Calculated properties

crystal  space group  case  functional  result
Pd5Ge  R32  on the lattice of Pd5Sn  r2SCAN  electronic density of states near the Fermi level (within about 0.2 eV) 0.765 states/eV per atom
MnFePtAl  F$\bar{4}$3m, no. 216  -  WC  electronic density of states near the Fermi level (within about 0.2 eV) 0.647 states/eV per atom; average Fermi velocity 1.476 10⁵ m/s; spin polarisation in the vicinity of the Fermi level 80.53 %; highest spin moment of any atom 2.934 μB
Hf$_{2}$MnAu  P4/mmm, no. 123  -  LDA  electronic density of states near the Fermi level (within about 0.2 eV) 0.769 states/eV per atom; average Fermi velocity 3.806 10⁵ m/s
Pd3Ag  Pm-3m  -1.5% biaxial strain in the (001) plane  MVS  electronic density of states near the Fermi level (within about 0.2 eV) 1.003 states/eV per atom
ScAgGa  P-6m2  +0.75% uniaxial strain along [1-100]  r2SCAN  electronic density of states near the Fermi level (within about 0.2 eV) 0.687 states/eV per atom; average Fermi velocity 4.372 10⁵ m/s; strain energy 0.500 meV/atom; applied uniaxial stress (σ > 0 for tension) 1.143 GPa
Ru$_{3}$Ni  P$\bar{6}$m2, no. 187  -  HSE06  electronic density of states near the Fermi level (within about 0.2 eV) 0.641 states/eV per atom; average Fermi velocity 6.010 10⁵ m/s
Hf$_{2}$W$_{3}$  R$\bar{3}$m, no. 166  -  LDA  electronic density of states near the Fermi level (within about 0.2 eV) 0.882 states/eV per atom
Ti$_{4}$AgC$_{2}$Sb  P$\bar{6}$m2, no. 187  -  HSE06  electronic density of states near the Fermi level (within about 0.2 eV) 0.424 states/eV per atom
Sc$_{2}$HfO  Cmmm, no. 65  -  HISS  electronic density of states near the Fermi level (within about 0.2 eV) 0.455 states/eV per atom; average Fermi velocity 5.100 10⁵ m/s
Fe$_{4}$Al$_{3}$  I4/mmm, no. 139  -  r2SCAN  electronic density of states near the Fermi level (within about 0.2 eV) 0.454 states/eV per atom; spin polarisation in the vicinity of the Fermi level -22.16 %; highest spin moment of any atom 2.654 μB
B19 NbPt  -  [001] axis strained uniaxially by -1.6%  LDA (VWN)  electronic density of states near the Fermi level (within about 0.2 eV) 0.843 states/eV per atom; average Fermi velocity 4.142 10⁵ m/s
CaPdGaGe  R3m  -  HSE06  electronic density of states near the Fermi level (within about 0.2 eV) 0.373 states/eV per atom; average Fermi velocity 6.975 10⁵ m/s
CoNiCuSn$_{2}$  P3m1, no. 156  -  HSE06  electronic density of states near the Fermi level (within about 0.2 eV) 0.379 states/eV per atom; VRH shear modulus G 60.40 GPa; Young's modulus E in the Hill approximation 157.7 GPa; C11 227.1 GPa; C12 114.4 GPa; C13 73.65 GPa
CoPdSi  F-43m  on the lattice of IrPdSi  LDA  electronic density of states near the Fermi level (within about 0.2 eV) 0.738 states/eV per atom; average Fermi velocity 3.765 10⁵ m/s; highest spin moment of any atom 0.000 μB
W$_{5}$Mo$_{4}$  I4/mmm, no. 139  -  optPBE-vdW  electronic density of states near the Fermi level (within about 0.2 eV) 0.531 states/eV per atom
Hf3Si2  P4/mbm  -  LDA  electronic density of states near the Fermi level (within about 0.2 eV) 0.731 states/eV per atom